Formula, Symmetry, System, Theory, Remark, Result, expt.
Al3In4As6Sb, No. 8, "neutral As monovacancy (site 2 of 6), vs. pure elements, 42 atoms/cell", SevenNet-l3i5+D3(BJ) (machine-learned potential), -, formation energy 1.8 eV, -
RuW2B2, No. 127, "neutral Ru-on-W antisite, vs. pure elements, 30 atoms/cell", DFT (r2SCAN), -, formation energy 0.1 eV, -
CrLiK2F6, No. 225, "Zn at the Cr position, sublattice concentration 1/4", DFT (PBEsol), -, substitution energy 2.1 eV, -
AlIn3Sb4, No. 121, "Hg at the In position (site 2 of 2), sublattice concentration 1/12", PET-MAD-S 1.6+D3(BJ) (machine-learned potential), -, substitution energy 0.8 eV, -
α-magnesium sesquicarbide, -, "Ba at the Mg position, sublattice concentration 1/12", DFT (PBEsol), -, calculated widest gap near the Fermi level 1.263 eV; calculated gap between filled and empty levels 1.263 eV, -
SnMn2F6, No. 162, "neutral F monovacancy, supercell of 27 atoms", DFT (PBEsol), doubtful, calculated widest gap near the Fermi level 0.870 eV, -
AlGaSeS, No. 164, "neutral Ga monovacancy, vs. pure elements, 32 atoms/cell", HSE06+D3(BJ), doubtful: it includes the strain energy of another functional's geometry, formation energy 2.3 eV, -
Ba3SnN, Pm-3m, "neutral Sn interstitial, 40-atom cell", r2SCAN+SOC, -, density of states within about 0.4 eV of the Fermi level 0.779 states/eV per atom, -
AlGeP, No. 156, -, hybrid DFT (HSE06), doubtful: it includes the strain energy of another functional's geometry, formation energy -0.4 eV per atom, -
Ni2Pd2Cu, Cmcm, -, MACE-MPA-0 (machine-learned potential), -, bulk modulus 163 GPa, -
SnIr2LaSb, No. 129, -, DFT (r2SCAN), -, formation energy -0.7 eV per atom, -
NbTi2CN2, No. 107, "(1 0 0)-oriented surface, thickness t = 9.1 Å", DFT (PBEsol), -, density of states within about 0.2 eV of the Fermi level 0.416 states/eV per atom, -
LiCl, P42/mnm, -, DFT (r2SCAN), -, formation energy -2.1 eV per atom, LiCl (Fm-3m): formation enthalpy = -408.6 kJ/mol (298 K)
Cd4S3Se, No. 156, "neutral Cd monovacancy (site 3 of 4), supercell of 32 atoms", DFT (r2SCAN), -, mean outward shift of the defect site's first shell of neighbours -0.103 Å; largest shift of a host atom 0.278 Å, -
Tl2HSBr, -, "(100)-oriented film, about 12 Å thick, orientation given in the ordered crystal's axes, with cesium in place of the outermost thallium", DFT (LDA), -, ionization potential 4.4 eV, -
Ga3Ta5, No. 140, "(1 0 0)-oriented surface, thickness t = 10.2 Å", hybrid DFT (HSE06), -, calculated band gap 0.0 eV, -